{"compound": "HfSnGe2Si2N8", "space_group": "Pm", "method": "DFT (PBE)", "remark": "doubtful: the cell and its end members may not have kept one structure", "energy of mixing from SnGeSiN4 and HfGeSiN4 in the P21/m structure [meV/atom]": 1.829}